Simulation summary

clean Cu(111) surface versus an a-InGaZnO$_4$ surface with 6.9 OH groups per nm², initial uptake of HfCl4 with no inhibitor, precursor supplied at 10 Pa
functional: transition-state theory on rev-vdW-DF2//r2SCAN+rVV10 (no better than guessing on published processes)
remark: this method missed its lab check on sticking probabilities; first steps on ideal surfaces, not a film's selectivity; one patch of a glass that a learned potential made; the limits are for a further step that takes 1 s or no time; the slab has a lower form; this approach missed its lab check on selectivity; uptake on InGaZnO4 may be too high
lower bound on the base-10 logarithm of the uptake rate on Cu(111) relative to InGaZnO$_4$ at 150 °C: -8.8
lower bound on the base-10 logarithm of the uptake rate on Cu(111) relative to InGaZnO$_4$ at 250 °C: -10.2
lower bound on the base-10 logarithm of the uptake rate on Cu(111) relative to InGaZnO$_4$ at 350 °C: -11.1
upper end of the range of log10(rate on Cu(111) / rate on InGaZnO$_4$) for uptake at 150 °C: 0.0
upper end of the range of log10(rate on Cu(111) / rate on InGaZnO$_4$) for uptake at 250 °C: 0.0
upper end of the range of log10(rate on Cu(111) / rate on InGaZnO$_4$) for uptake at 350 °C: -0.1